{"compound": "the transition state of the gas-phase ligand exchange Sn(CH3)4 + GeH4 → SnH(CH3)3 + GeH3CH3", "system": "singlet path", "method": "ωB97X-D3(BJ)", "Sn-C distance (breaking bond) [Å]": 2.61, "Sn-C Mayer bond order (breaking bond)": 0.36, "Ge-H distance (breaking bond) [Å]": 1.68, "Ge-H Mayer bond order (breaking bond)": 0.50, "Sn-H distance (forming bond) [Å]": 1.90, "Sn-H Mayer bond order (forming bond)": 0.38}